Within r2SCAN on HSE06 geometries, a substitutional Li impurity at the Al site (LiAl) in w-AlN (charge 0, spin 1, about Cs symmetry, nucleus: Al with 4 N at 1.87 to 1.91 Å, 1.89 Å from the atom with the most spin, mean of 2 alike) (remark: the isotropic part lacks core polarization) is found to have an isotropic hyperfine parameter a for ²⁷Al of -12.4 MHz and a ²⁷Al anisotropic hyperfine constant b (A∥ = a + 2b) of 0.40 MHz.

Within PBEsol on HSE06 geometries, a substitutional La impurity at the Al site next to the O vacancy (LaAl–VO) in sapphire (Al2O3) (charge +1, spin 1/2, about C1 symmetry, nucleus: Al with 5 O at 1.78 to 2.00 Å, 2.94 Å from the atom with the most spin) (remark: the isotropic part lacks core polarization) is found to have an isotropic hyperfine parameter a for ²⁷Al of 95.8 MHz and a ²⁷Al anisotropic hyperfine constant b (A∥ = a + 2b) of 10.5 MHz.